Simulation summary

Compound; Symmetry; System; Theory; Remark; Result
orthorhombic CuAlTeSe; I2₁2₁2₁; -; DD-r2SCANH with spin-orbit coupling; -; smallest vertical gap relative to the band gap E_g, both from DD-r2SCANH 0.00 eV
CrTi3V8O28; R-3; -; HSE06; -; calculated band gap 2.2 eV
orthorhombic Sc₆AsS₄; Cmcm; -; r2SCAN; -; "elongation of the equilibrium crystal shape 1.16; particle flatness (Wulff model) 1.05; relative area of the most exposed facet family in the Wulff construction 50 %; area-weighted mean surface energy from the Wulff construction 0.88 J/m²; E_form (5 nm NP) -1.694 eV atom⁻¹; Wulff shape sphericity Ψ 0.88"
orthorhombic Ba₂TiS₄; Pnma; -; r2SCAN+rVV10; -; "volumetric mass density 3.92 g/cc; energy above the lowest-energy combination of other phases -5 meV per atom; cohesion energy 5.24 eV atom⁻¹"
cubic Co₁₀SnB₃; Fm3̄m; -; r2SCAN; -; "modulus of elasticity in shear 81 GPa; Young's modulus (Y) 217 GPa"
hexagonal Zr₅Sn₃ (101̄2); P6₃/mcm; -; LDA; -; vacuum work function 4.3 eV
tetragonal MgBeSn₂P₄; I4̄; Ti_Sn; r2SCAN, against HSE06's band edges; -; "acceptor ionisation energy (E_A − E_V) 1.35 eV; trap depth of the deepest defect level, relative to the nearest band edge 0.53 eV; photon energy ħω_max at the maximum of the defect emission band 1.23 eV; classical capture barrier height in the configuration coordinate diagram 3.17 eV"
rhombohedral Li₂CdZnP₂; R3m; -; r2SCAN; -; bulk modulus 63 GPa
hexagonal LaRh₃B₂; P6/mmm; V_La (q = 0), La-rich; r2SCAN; -; ΔE_f 2.9 eV
anti-Ruddlesden–Popper Ca₄Bi₂O; -; Oᵢ; the study of a defect in DD-RSH-CAM (with r2SCAN+rVV10's lattice and size correction); -; "defect acceptor ionization energy E_A − E_V from DD-RSH-CAM 0.63 eV; deepest defect level from the nearest band edge (DD-RSH-CAM) 0.63 eV"
murdochite-type Ni₆MnO₈; -; -; the filling of voids (a learned potential's choice of filling); -; number of Li atoms inserted per formula unit 1
YIrSi; Pnma; -; r2SCAN; -; "degree of current spin polarization (negative when minority-spin dominated) 0.00 %; min. plasma freq. over all directions 2.12 eV; ω_p (maximum over directions) 3.04 eV; resistivity–mean free path product 28.3 10⁻¹⁶ Ω m²; product of bulk resistivity and mean free path along the most favourable axis 21.2 10⁻¹⁶ Ω m²; resistivity–mean free path product along the least favorable axis 38.5 10⁻¹⁶ Ω m²"
hexagonal SrIn₂P₂; P6₃/mmc; -; r2SCAN+rVV10; -; "modulus of elasticity in shear 38 GPa; Young's modulus (Y) 94 GPa"
orthorhombic HfFeAl; Amm2; -; r2SCAN; the magnetic order is undecided; "maximum atomic magnetic moment μ_max 2.42 Bohr magnetons; spontaneous magnetization 0.00 T; absolute value of the spin polarization at E_F 0.00 %; energy advantage of parallel spin alignment over the best alternative arrangement -8 meV per magnetic atom"
triclinic LiNi₉O₁₀; P1̄; -; r2SCAN; -; bulk modulus 204 GPa
trigonal Mg₃Rh₂Cu; P3̄m1; -; r2SCAN+rVV10; -; "modulus of elasticity in shear 62 GPa; Young's modulus (Y) 157 GPa"